Compound  Space group  Method  Lowest optical phonon frequency at Γ (imaginary shown as negative) [cm^-1]
GaScN₂  P4/mmm  LDA  109.6